Task: estimate the r2SCAN+rVV10 result for Na2Th2Ir5Si5 (space group P4/nmm).
Answer: net moment 0.00 μB per atom

Q: What does r2SCAN give for Mo19N27 (space group P31m)?
A: The net moment is 0.00 μB per atom.

Q: What does r2SCAN give for orthorhombic Cr3C2?
A: The net moment is 0.00 μB per atom.

Q: What does r2SCAN+rVV10 give for BiHf2 (space group I4/mmm)?
A: The net moment is 0.00 μB per atom.

Task: estimate the r2SCAN result for Na4Zr3O8 (space group P4132).
Answer: net moment 0.00 μB per atom

Task: estimate the r2SCAN result for BePb2Si2O7 (space group P-421m).
Answer: net moment 0.00 μB per atom

Task: estimate the r2SCAN result for LiSi2N3 (space group Cmc21).
Answer: net moment 0.00 μB per atom

Task: estimate the r2SCAN result for K9BaOC4N8F (space group P2).
Answer: net moment 0.00 μB per atom

Q: What does r2SCAN give for Hf3BO (space group Pnma)?
A: The net moment is 0.00 μB per atom.

Task: estimate the r2SCAN result for HgFe4Mn (space group Cmcm).
Answer: net moment 1.73 μB per atom

Task: estimate the r2SCAN result for Co2BaGe2 (space group I4/mmm).
Answer: net moment 0.00 μB per atom

Q: What does r2SCAN give for Ba5W4O15 (space group P63/mmc) (remark: the magnetic order is undecided)?
A: The net moment is 0.00 μB per atom.